{"formula": "baddeleyite (ZrO₂)", "case": "C–C complex (C_O–C_O), charge -1, spin 1/2, on the O site with 4 Zr at a mean 2.21 Å and the O site with 3 Zr at a mean 2.09 Å, about C1 symmetry, nucleus: Zr with 6 O at 2.11 to 2.21 Å and 1 C at 2.41 Å, 2.95 Å from the atom with the most spin", "xc": "PBEsol on HSE06 geometries", "remark": "hardly checked against measurements for such a metal; this charge is never the stable one; the orbital term is left out, and may be large; the isotropic part lacks core polarization", "anisotropic component (A∥ − A_iso)/2 of the ⁹¹Zr hyperfine tensor [MHz]": -5.94}